DFT results

HISS gives Ge replacing Nb in triclinic Nb₂O₅ (niobium(V) oxide) in P-1 (on 1 of 8 sublattice sites) a theoretical widest DOS gap near the Fermi level E_F of 4.200 eV, a theoretical occupied-unoccupied gap of 4.200 eV, a cell spin magnetic moment of 1 Bohr magnetons and a largest atomic spin magnetic moment of 0.835 Bohr magnetons. In experiments on undoped Nb2O5 (amorphous), the band gap is 3.4 eV.
DFT-LDA gives Zr3Ti3CoSeS in P-6 a density of states within about 0.4 eV of the Fermi energy of 0.817 states/eV per atom and an alloy formation enthalpy from the P-62m parent compounds Zr₃Ti₃CoSe₂ and Zr₃Ti₃CoS₂ of -0.337 meV per atom.
HSE06 hybrid DFT gives Zn replacing Bi in monoclinic lithium tin bismuth selenide (LiSn₂BiSe₄) in P2/m (on 1 of 4 sublattice sites) a theoretical occupied-unoccupied gap of 0.000 eV.
DFT (PBEsol) gives I replacing Br (next to 2 Th) in a sheet of strontium thorium bromide (SrThBr₆) (on 1 of 24 sublattice sites) an energy of substitution of 0.6 eV.
HSE06 hybrid DFT predicts that tetragonal intermetallic Ta₃Mo₅(1 0 0) in I4/mmm (film 4.5 angstroms in thickness) (remark: doubtful) has a density of states within about 0.2 eV of the Fermi energy of 0.957 states/eV per atom.
r2SCAN meta-GGA gives Zr substituting for Hf in Hf2CrB6 in P-31m (1 in 6) an energy of substitution of 0.1 eV.
WC gives Sr3SSe2 in Immm (remark: without LO-TO splitting) a highest optical phonon frequency at Γ of 203 1/cm.
r2SCAN meta-GGA predicts that Hf3Ti7Ga3Sb3 in P-62m has a density of states within about 0.4 eV of the Fermi energy of 0.685 states/eV per atom.
r2SCAN meta-GGA gives the (0 1 0) surface plane of triclinic copper niobium oxide (CuNbO₃) in P-1 (film 18.0 angstroms in thickness) a nearest-neighbor distance averaged over all atoms of 1.886 Å, a film thickness (nucleus to nucleus) of 17.37 Å and a smallest interatomic separation of 1.797 Å.
AM05 gives the (11-20) surface plane of rhombohedral nickel platinum oxide (NiPtO₃) in R-3 (film 7.7 angstroms in thickness) (remark: not the ground state; doubtful: it includes the strain energy of another functional's geometry) a specific surface energy of 1.4 J m⁻².
DFT-LDA predicts that monoclinic InGaAl₆As₆BiSb in Cm (remark: doubtful: it includes the strain energy of another functional's geometry) has a formation enthalpy of -0.3 eV atom⁻¹.
mBJ gives Ru replacing Te in beta-tellurium trioxide (on 1 of 8 sublattice sites) a cell spin magnetic moment of 2 Bohr magnetons and a largest atomic spin magnetic moment of 1.256 Bohr magnetons.
HSEsol gives orthorhombic intermetallic Co₂PtNi₃(0 1 0) in Amm2 (film 5.1 angstroms in thickness) (remark: doubtful: it includes the strain energy of another functional's geometry) a specific surface energy of 2.0 J m⁻².
HISS predicts that a slab cut parallel to the (10-10) plane of Be₃N₂ (beryllium nitride) (thickness ~7 Å, Mg replacing the outermost Be atoms) has a CBM depth below vacuum of 1.8 eV.
optPBE-vdW predicts that tetragonal intermetallic SrRh₂Sn₂(1 0 0) in P4/nmm (film 6.8 angstroms in thickness) (remark: doubtful: it includes the strain energy of another functional's geometry) has a specific surface energy of 1.0 J m⁻².
r2SCAN+rVV10 predicts that triclinic tantalum niobium molybdenum sulfide (TaNb₂MoS₈) in P1 has a density of states within about 0.4 eV of the Fermi energy of 0.539 states/eV per atom.
DFT (PBEsol) gives hexagonal intermetallic ScURe₄ in P6₃mc a density of states within about 0.4 eV of the Fermi energy of 1.616 states/eV per atom, a spin polarization around the Fermi energy of 21.77 % and a largest atomic spin magnetic moment of 1.010 Bohr magnetons.
MACE-MPA-0 (machine-learned potential) predicts that monoclinic ordered Cs₁.₅K₀.₅AgSb₀.₅As₀.₅ in Pm has a formation enthalpy of -0.4 eV atom⁻¹.
r2SCAN meta-GGA gives monoclinic intermetallic Zr₂ZnPd₈Ag in Cm (closely spaced dopants) (remark: doubtful: the result may have an error that comes from the set-up or the analysis) a pair association energy (negative favors association) of -0.083 eV.
DFT (PBEsol) gives half-Heusler RuZrSb(1 1 0) (film 15.5 angstroms in thickness) an electron work function of 4.0 eV.
r2SCAN meta-GGA predicts that Ti replacing Co in C15 Co₂Ta in Fd-3m (with 25% titanium) has a length of lattice vector a of 6.853 Å, a mean dopant–neighbour distance over the 6 closest atoms of 2.372 Å and a lattice volume change on a per-atom basis of 4.127 %.
HSE06 hybrid DFT predicts that Ru replacing Cd in chalcopyrite cadmium silicon arsenide in I-42d (on 1 of 10 sublattice sites) has a length of lattice vector a of 5.897 Å, a unit-cell edge length c of 10.89 Å, a mean dopant–neighbour distance over the 4 closest atoms of 2.455 Å and a lattice volume change on a per-atom basis of -1.293 %.
WC predicts that Cd replacing Ga in tetragonal GaNaGeO₄ in I-4 (on 1 of 5 sublattice sites) has a theoretical widest DOS gap near the Fermi level E_F of 2.876 eV and a theoretical occupied-unoccupied gap of 0.000 eV.
WC predicts that the (100) surface of Au2SnBi in Pmmn (8.8 Å film) has a theoretical E_gap of 0.0 eV.
r2SCAN+rVV10 predicts that a neutral Co monovacancy (site 1 of 2) in cubic intermetallic MgCo in Fd-3m (24-site supercell) has a density of states within about 0.4 eV of the Fermi energy of 0.620 states/eV per atom, a spin polarization around the Fermi energy of -45.23 %, a cell spin magnetic moment of 18.08 Bohr magnetons and a largest atomic spin magnetic moment of 1.892 Bohr magnetons.
v2-sregTM gives vanadium replacing Ge in tetragonal hafnium germanide (Hf₂Ge) in I4/mcm (on 1 of 8 sublattice sites) a density of states within about 0.4 eV of the Fermi energy of 0.709 states/eV per atom.
HISS predicts that the (001) surface of V5Ru2 in C2/m (13.1 Å film) (remark: doubtful: it includes the strain energy of another functional's geometry) has a specific surface energy of 3.4 J m⁻².
HSE06 hybrid DFT predicts that tetragonal barium rhodium palladium antimonide (BaRhPdSb₂) in P4/nmm has a theoretical E_gap of 0.0 eV.
HSE06 hybrid DFT predicts that a (110) film of Zr3Fe2Rh (about 9 Å thick ({110} on the underlying cubic axes), with Ni for the outermost Fe) has a density of states within about 0.2 eV of the Fermi energy of 0.429 states/eV per atom, a spin polarization around the Fermi energy of 15.78 % and a largest atomic spin magnetic moment of 2.139 Bohr magnetons.
r2SCAN meta-GGA gives La8Zn in I4/mmm a volume per atom of 34 A^3/atom.
DFT (PBEsol) predicts that tetragonal intermetallic Mn₂Pd₃Cu in P4/mmm (remark: not the ground state) has a theoretical E_gap of 0.0 eV.
AM05 predicts that the (110) surface of MgY2Au in P4/mmm (5.2 Å film) has a density of states within about 0.2 eV of the Fermi energy of 1.231 states/eV per atom.